According to PET-MAD-S 1.6 (machine-learned potential), SnSi₇ (tin silicide) (No. 156) (-1% biaxial strain in the (0001) plane) has a strain energy per atom of 2.374 meV/atom and an average in-plane normal stress (+ tensile, − compressive) of -1.805 GPa.

According to DFT-LDA, Ge₉Si (No. 119) (+2.25% shear strain between [001] and [110]) has a strain energy per atom of 2.271 meV/atom and a shear component of the stress tensor of 1.464 GPa.

According to EAM (force field), FePtPdNi intermetallic (No. 47) (-2.4% biaxial strain in the (010) plane) has a strain energy per atom of 9.128 meV/atom and an average in-plane normal stress (+ tensile, − compressive) of -4.949 GPa.

According to DFT-LDA, stannite-type Cu₂ZnSnSe₄ (-1.6% biaxial strain in the (001) plane) has a strain energy per atom of 2.794 meV/atom and an average in-plane normal stress (+ tensile, − compressive) of -1.269 GPa.

According to MACE-MPA-0 (machine-learned potential), Y₂SiGeO₇ (No. 8) (-3% uniaxial strain along [010], other dimensions held) has a strain energy per atom of 6.683 meV/atom and a longitudinal stress in uniaxial tension (+) or compression (−) of -5.144 GPa.

At the CHGNet 0.3.0 (machine-learned potential) level, Ni2InSb (Pmn21) (-1.5% uniaxial strain along [001]) shows a strain energy per atom of 0.298 meV/atom and a longitudinal stress in uniaxial tension (+) or compression (−) of -0.398 GPa.

At the PET-OMat-S (machine-learned potential) level, CrGa₄ intermetallic (No. 12) (-2% biaxial strain in the (001) plane) (remark: doubtful: it relaxed to a cell whose proportions differ from the given one's by over 8%) shows a strain energy per atom of 6.149 meV/atom and an average in-plane normal stress (+ tensile, − compressive) of -3.171 GPa.

At the GGA-PBE level, a free-standing 2D crystal of W₂S₃Se (+1.5% biaxial strain in its plane) shows a strain energy per atom of 6.684 meV/atom and a mean normal membrane stress (tension positive) of 2.387 N/m.